r²SCAN gives a copper substitutional on carbon in NbC [Fm-3m] a Bader charge of Cu of -0.89 e, a magnetic moment of Cu of 0.0 μB, a relaxation volume of 8.0 Å³ and a shortest Cu-Nb distance of 2.43 Å.
transition-state theory with Eckart tunneling on ωB97M-V//ωB97X-D3(BJ) (ωB97X-V for some structures) gives the gas-phase silylation reaction Mo(N(CH3)2)4 + SiH4 → Mo(N(CH3)2)3(SiH3) + HN(CH3)2 (remark: not checked against measurements; needs a change of spin, so may be far slower) a log10 of the reaction probability per collision (100 °C, singlet path, high-pressure limit) of -20.9, a log10 of the reaction probability per collision (200 °C, singlet path, high-pressure limit) of -17.5, a log10 of the reaction probability per collision (300 °C, singlet path, high-pressure limit) of -15.1 and a log10 of the reaction probability per collision (400 °C, singlet path, high-pressure limit) of -13.4.
r²SCAN predicts that F on O's site in amorphous In-Ga-Zn oxide (In:Ga:Zn = 4:1:1) (charge +1, as a fluoride ion, with F bonded to Ga at 1.92 Å, In at 2.31 Å, In at 2.42 Å) (remark: a learned potential made the glass) has a highest harmonic wavenumber of the defect's atoms, with the host held of 428 cm-1 and a Bader charge of that F of -0.80 e.
LC-ωPBE-D3(BJ)/SMD//B3LYP-D4 predicts that Si-Cl hydrolysis (aq., HF-assisted, Si(SiH3)3-Cl cluster for post-halogen-etch Si) (with 3 extra explicit water molecules and 1 M etchant, via an associative route) (remark: this method missed its lab check; the vibrations don't confirm a saddle) has a Gibbs energy barrier at 25 °C (largest rise from the reactants or any minimum reached first) of 38.1 kJ/mol and a log10 of the Eyring rate per bond in s⁻¹ (25 °C, 1 mol/L of etchant) of 6.1.
HSE06 ΔSCF on r2SCAN+rVV10 geometries gives a C atom (bonded to 3 H and C; C-C 1.47 Å) of intact adsorbed acetone on dried a-SiO2 with strained, exposed Si atoms and 1.4 free OH groups per nm² (θ = 0.69 nm⁻²) (remark: its lab check passed, but had no case like this; one small patch, and a learned potential made the glass; the surface is metastable, as it has a lower form; at best metastable, as a reacted form is lower) a core-level C 1s binding energy (from the vacuum level of the adsorbate-free surface, calibrated to one measured line) of 291.87 eV.
PBEsol gives the 1/2⟨111⟩ mixed dislocation with a character angle of 71° in Mo [Im-3m] (b = 1/2⟨111⟩, line direction ⟨111⟩, slip plane (110), periodic dislocation dipole, core separation 22 Å) (remark: not checked against measurements) a core energy (core radius b) of 0.502 eV/Å, a line energy (core and elastic parts) of 1.577 eV/Å, a prelogarithmic elastic factor of 0.628 eV/Å and an excess volume per unit length of 2.9 Å³/Å.
LAK on r2SCAN geometries predicts that an In atom (bonded to 5 O; 2.57 Å from the defect) at an O vacancy (charge +2; the missing O was bonded to 2 In and 1 Zn; nearest metals Zn at 2.0 Å, In at 2.5 Å, In at 2.6 Å, Zn at 2.8 Å and Zn at 3.0 Å) in amorphous InGaZnO4 cooled from the melt at 270 K/ps (remark: such values missed their lab check, which had only other elements; a learned potential made the glass; includes a lasting rearrangement of the glass) has a quadrupole coupling C_Q of ¹¹⁵In of -349 MHz.
PBEsol gives wurtzite AlN co-doped with Mg (33.3% of cation sites) and Ta (16.7% of cation sites) (fully relaxed, single Al24Mg16Ta8N48 SQS) a static permittivity perpendicular to c (at fixed strain) of 9.84 and a static permittivity along c (at fixed strain) of 14.65.